Formula, System, Functional, Remark, Result
bare Cu(111) surface, "reaction SiH3(NiPr2) → C6H16NSi* + H* (by C-H scission; SiH3(NiPr2) = (diisopropylamino)silane), 0.88 nm² supercell", optB88-vdW//r2SCAN+rVV10, not checked against measurements, E(adsorbed products) − E(separated reactants) 0.24 eV
SiH2F2* → SiH2F* + F* on the Si-terminated (10-11) surface of hexagonal MoSi2, -, r2SCAN+rVV10//rev-vdW-DF2, not checked against measurements; the surface itself rearranges; a pose with a barely broken bond is lower, reaction energy for separately adsorbed reactants and products -0.48 eV
vitreous ZrSiO₄, "reaction Zr-O + H2O → Zr-OH + H-O of one molecule with one Zr-O bond, local geometry of one site picked for a low-energy final state: 2.02 Å bond from the attacked Zr (6 O ligands) to the leaving O (bound to 3 Zr, angles to the bond 92° and 159°)", r2SCAN on r2SCAN+rVV10 geometries, the same calculation in r2SCAN+rVV10 missed its lab check on reaction energies; a learned potential made the glass; other bonds change too; the search is unsure in glasses with a metal; the attacked bond doesn't fully break, ΔEr with respect to the isolated gas molecule and the empty glass host (exothermic if < 0) -1.30 eV
CH2C(O)O(a) → CHC(O)O(a) + H(a) on the Mo(110) facet, -, r2SCAN+rVV10//rev-vdW-DF2, not checked against measurements, reaction energy for separately adsorbed reactants and products 0.03 eV
breakdown of CHC already adsorbed on ruthenium (10-11) into CH* and adsorbed C, -, optB88-vdW//rev-vdW-DF2, not checked against measurements, reaction energy for separately adsorbed reactants and products -0.97 eV
amorphous SiOCN containing 11 atomic percent hydrogen (modeled as Si40O40N18C10H14), "reaction Si-N + HCl → Si-Cl + H-N of one molecule with one Si-N bond, a single 1.81 Å bond taken as typical, Si under attack has 2 Si–O and 2 Si–N bonds, leaving N bridges 3 Si with angles of 106° and 127° to the attacked bond", PBE0-D3(BJ) on r2SCAN+rVV10 geometries, the same calculation in r2SCAN+rVV10 missed its lab check on reaction energies; the glass is a bond-switching model, ΔEr with respect to the isolated gas molecule and the empty glass host (exothermic if < 0) 0.74 eV
amorphous SiOₓ with x = 1.5 (modelled as Si44O66), "reaction Si-Si + NH3 → Si-NH2 + H-Si of one molecule with one Si-Si bond, lowest found in a search over such bonds", rev-vdW-DF2 on r2SCAN+rVV10 geometries, the same calculation in r2SCAN+rVV10 missed its lab check on reaction energies; the glass is a bond-switching model, ΔEr with respect to the isolated gas molecule and the empty glass host (exothermic if < 0) -1.47 eV
"hydroxyl-terminated β-Ga2O3(010), 5.8 terminal OH and 5.8 bridging OH per nm²", "reaction O-H* + ZnCl2 → O-ZnCl* + HCl (first ligand exchange), 1.37 nm² surface cell", rev-vdW-DF2//r2SCAN+rVV10, not checked against measurements, "reaction energy from separated reactants to separated products -0.56 eV; reaction energy to the adsorbed product state, referenced to the separated reactants, before desorption -0.97 eV; product desorption energy 0.42 eV"